single Ir adatom on Ir(111) with 25% of the surface-layer atoms replaced by Ag; r2SCAN+rVV10 (remark: the added element's arrangement is assumed); closest Ir separation at the diffusion saddle point (lowest-barrier hop) 2.31 angstrom; zTS − z_top(clean) for the lowest-barrier hop 1.55 angstrom; Bader charge at the saddle point for the most favorable hop -0.09 e; absolute value of the Hirshfeld-projected spin moment on the adatom, easiest-hop TS 1.34 μ_B